Simulation summary

compound; space group; system; method; remark; result
BN; F-43m; Fe on B's site; HSE06; -; "nearest-neighbour Fe–N distance, charge state +1 1.72 Å; distance of the Fe atom from the lattice site, charge +1 0.01 Å; nearest-neighbour Fe–N distance, charge state 0 1.80 Å; distance of the Fe atom from the lattice site, charge 0 0.00 Å; nearest-neighbour Fe–N distance, charge state -1 1.82 Å; distance of the Fe atom from the lattice site, charge -1 0.00 Å"
β-Si3N4; P63/m; interstitial Fe; DD-RSH-CAM; this charge state isn't settled; "nearest-neighbour Fe–N distance, charge state +2 2.38 Å; nearest-neighbour Fe–N distance, charge state +1 2.44 Å; nearest-neighbour Fe–N distance, charge state 0 2.55 Å; nearest-neighbour Fe–N distance, charge state -1 2.64 Å; nearest-neighbour Fe–N distance, charge state -3 2.14 Å"